First-principles data

crystal; space group; functional; remark; energy of mixing from In3Ga2P4Sb and In3Ga2As4Sb in the R3m structure [meV/atom]
ordered In₀.₆Ga₀.₄As₀.₆P₀.₂Sb₀.₂; Cm; MS0; doubtful: it includes the strain energy of another functional's geometry; 9.713